Computed values

Formula	Space group	Case	Method	Remark	Result	experiment
SnTe	R3m	-	r²SCAN	-	ΔEf -0.27 eV atom⁻¹	SnTe (NaCl structure (B1), Fm-3m): formation enthalpy -61.2 kJ/mol, or -0.317 eV/atom (298 K)
Rb2Pb2Se3	C2/c	Na on Pb's site	a hydrogen-like model (on r2SCAN+rVV10's band mass)	a hydrogen-like estimate	acceptor energy level EA measured from the top of the valence band 0.01 eV; energy separation between the deepest defect level and the nearest band edge 0.01 eV	-
Zr5Sb3	Pnma, No. 62	-	r2SCAN+rVV10	-	total magnetic moment per atom 0.00 μB per atom	-
SrHf2N3	P-3m1, No. 164	-	r²SCAN	-	ΔEf -1.72 eV atom⁻¹	-
FeGa2(PO4)3	C2	neutral O vacancy, O-rich	r2SCAN+U	-	E_f 4.28 eV	-
tetragonal Mo5Si3	I4/mcm	(112) surface	GGA-PBEsol	-	surface energy 2.73 J m⁻²	-
CaGa(HPO4)(PO4)·2H2O	P21, No. 4	-	HSE	-	computed minimum vertical gap between the valence and conduction bands 6.50 eV	-
ordered Mg0.8Cd0.2Se	Cmc21, No. 36	-	r²SCAN	-	bulk elastic modulus 50 GPa	-
Y2Mo3Si4	P21/c	-	r²SCAN	-	ΔEf -0.69 eV atom⁻¹	-
Fe4Ni3	P-1	(01-1) surface	r²SCAN	-	surface energy 2.45 J m⁻²	-
HgAl2Se2	R-3m, No. 166	-	HSE	-	computed minimum vertical gap between the valence and conduction bands 1.90 eV	-
In2TeSe4	I4/m, No. 87	tantalum incorporated on the tellurium sublattice	the study of a defect (r2SCAN+rVV10, against HSE06's band edges)	-	defect formation energy at mid-gap under the most favorable growth conditions 4.20 eV	-
Ca8Mn8TiSi7O32	Cm, No. 8	-	HSE	-	total magnetic moment per atom 0.00 μB per atom	-
Er5Ru19P12	P-62m	-	r²SCAN	-	density 9.86 g/cm³; ΔE vs. competing phases -37 meV per atom; density of states at the Fermi level 0.41 per eV per atom	-
CsYS4	P4/nbm, No. 125	-	an optimally tuned hybrid with spin-orbit coupling	-	computed energy band gap 2.57 eV	-
SrAgBi	P63/mmc, No. 194	-	r2SCAN+rVV10	-	density 7.58 g/cm³; ΔE vs. competing phases -33 meV per atom; atomization energy per atom 3.27 eV atom⁻¹; density of states at the Fermi level 0.01 per eV per atom	-
Cu2ZnSnTeSe3	P1, No. 1	-	HSE06+D3	-	computed energy band gap 0.95 eV	-
Ca6Pd5	C2/m, No. 12	-	r²SCAN	-	V/N 24.8 Å³/atom	-
zirconium monogermanide	Pnma, No. 62	-	r2SCAN+rVV10	-	bulk elastic modulus 136 GPa	-
BaBi2O6	P-31m, No. 162	-	HSE	-	ΔEf -1.32 eV atom⁻¹	-
Ru5ZnSi4	R-3m	-	r²SCAN	-	shear modulus G 118 GPa; E 307 GPa	-
(211)-oriented Ba2Ti2O5 surface	P4/mmm, No. 123	-	r²SCAN	-	ionization energy 2.33 eV	-
(120)-oriented CdGa2Se2S2 surface	C2, No. 5	-	HSE06, as a correction to r2SCAN+rVV10	-	IP_HSE06 6.87 eV; electron affinity χ calculated with HSE06 4.01 eV	-
LiIn5S8	F-43m	-	r²SCAN	-	ε∞ (r2SCAN) 6.25	-
Ti2ZnN	Cmcm, No. 63	-	r²SCAN	-	shear modulus G 111 GPa; E 273 GPa	-
HgCd4Ga2Se8	P2, No. 3	-	r2SCAN+rVV10	-	total magnetic moment per atom 0.00 μB per atom	-
LaNiBiO	P4/nmm, No. 129	-	r²SCAN	-	V/N 20.2 Å³/atom	-
Cs8NiAu8I15Br8	P1, No. 1	-	r2SCAN+rVV10	-	bulk elastic modulus 16 GPa	-
InB3O6	P63mc	-	r²SCAN	-	V/N 12.3 Å³/atom	-
Ti3AlC4	Pm-3m, No. 221	interstitial sulfur	r²SCAN	-	total magnetic moment of the cell with one extra S atom relative to the pristine cell 0.00 μB	-
La3NbSi6O18	P1, No. 1	-	r²SCAN	-	maximum local moment m_max 0.95 μB; magnetization 0.06 T	-
Sr2SBr2	P-3m1	W on Sr's site	the study of a defect in HSE06 (with r2SCAN+rVV10's lattice and size correction)	-	donor level below the CBM (HSE06) 1.00 eV; HSE06 acceptor ionisation energy of the defect, measured from the top of the valence band 4.26 eV; HSE06 depth of the defect's deepest level from the nearer band edge 1.21 eV	-